Computed values

- interstitial O near the interface of Al2O3 on cation-terminated In0.5Ga0.5As(001), 5.8 Å into the amorphous Al2O3 from interface 1, the upper cation-terminated (001) face of In0.5Ga0.5As against Al2O3, bonded to 2 Al + 1 O at charge 0, bonded to 3 Al at charge -2: TASK (remark: one site in one model; shallow levels aren't counted; includes a wider rearrangement of the stack) stable charge state q for E_F anywhere in the In0.5Ga0.5As band gap -2 e